compound  system  method  remark  C_Q(¹⁷O) [MHz]
amorphous InGaZnO4 cooled from the melt at 3 K/ps  O atom (bonded to 4 Zn at 1.89 to 2.10 Å), defect-free, quenched sample 5  HSE06 on r2SCAN geometries  such values missed their lab check; a learned potential made the glass  -1.69